DFT results

transition-state theory on optB88-vdW//r2SCAN+rVV10 gives the reaction [C4H9O3P]H* + MoF6 → [C4H9O3P]MoF5* + HF at a full inhibitor layer of butylphosphonic acid (bound by BuPO3H2 + OH* → PC4H10O3* + H2O; 3.4 per nm²) on OH-terminated amorphous SiO2 (4.1 OH nm⁻²) (1.45 nm² cell, gas at 10 Pa) (remark: not checked against measurements; from a constrained structure, not a true saddle; one patch of a glass that a learned potential made; the products lie above the transition state; the slab has a lower form; the top may be a constrained point on the way into the layer; with estimated vibrations) a log10 of the net rate per site in s⁻¹ at 250 °C, ignoring competing reactions of -0.7, a log10 of the net rate per site in s⁻¹ at 400 °C, ignoring competing reactions of -0.4 and a log10 of the net rate per site in s⁻¹ at 550 °C, ignoring competing reactions of -0.1.